Computed values

crystal	system	method	r(Mo···N) of the scissile bond in the transition structure [Å]	ν‡ (magnitude of the imaginary frequency, fixed slab) [cm⁻¹]	transition-state net Bader charge of the adsorbate [e]	zero-point energy contribution to the forward activation barrier [eV]
N(CH3)2 ligand loss, Mo((CH3)3CN)2(N(CH3)2)2(ads) → Mo((CH3)3CN)2(N(CH3)2)(ads) + N(CH3)2(ads), on Mo(110) with 14.3 Al atoms/nm² preadsorbed	cell cross-section 1.75 nm^2	rev-vdW-DF2	2.98	141	-2.55	-0.03